{"compound": "wet-etch step in which aqueous F⁻ together with NH4⁺ breaks the Si-O bond of Si(OH)F2-OSi(OH)3 (cluster model for SiO2)", "system": "3 extra explicit H2O, [preassociated etchant] = 1 M, associative mechanism", "method": "ωB97M-V/SMD//B3LYP-D4", "remark": "this method missed its lab check", "gas-phase electronic component of the free-energy barrier at 25 °C [kJ/mol]": 114.9, "continuum solvation correction ΔΔG_solv to the free-energy barrier at 25 °C [kJ/mol]": -50.4, "ZPE contribution to ΔG‡ at 25 °C [kJ/mol]": -7.4, "ΔH‡_thermal (25 °C, excl. ZPE) [kJ/mol]": -7.5, "entropic contribution (−TΔS‡) to the Gibbs free energy of activation at 25 °C [kJ/mol]": 17.5}
{"compound": "one additional Ir atom in an amorphous SiOₓ network with x = 1.75", "system": "defect charge 0, energetically preferred site of each cell, arithmetic mean over cells", "method": "HSE06 on r2SCAN geometries", "remark": "not checked against measurements; the glass is a bond-switching model", "E_sol (ref. free Ir atom) [eV]": -3.58}
{"compound": "Si vacancy near the Si/Si0.75Ge0.25(001) interface, with the Si pseudomorphic", "system": "Si0.75Ge0.25 side, 7.6 Å from interface 1, Ge_1Si_3 site, E_F at Si0.75Ge0.25 VBM, Si chemical potential from Si", "method": "r2SCAN", "remark": "one site in one model; not checked against measurements", "defect formation energy E_f for q = +2 [eV]": 4.04, "defect formation energy E_f for q = +1 [eV]": 3.83, "defect formation energy E_f for q = -1 [eV]": 4.09, "defect formation energy E_f for q = -2 [eV]": 4.72}
{"compound": "3C polytype of SiC (F-43m) with magnesium substituting for 3.12% of the carbon at a dopant density of 1.5×10²¹ cm⁻³", "system": "ordered doping, neutral 3m-symmetry centers, lattice parameters constrained to undoped r2SCAN values, excluding spin-orbit coupling", "method": "r2SCAN", "remark": "not checked against measurements; another form is close in energy, and other methods may prefer it", "energy shift upon doping of the lowest component of the split valence band maximum [eV]": -0.180, "spectral weight carried by the lowest component of the split valence band maximum [%]": 78, "ΔE on doping of the 2nd-lowest split VBM level [eV]": 1.445, "Bloch spectral weight of the second level of the split VBM in order of increasing energy [%]": 9}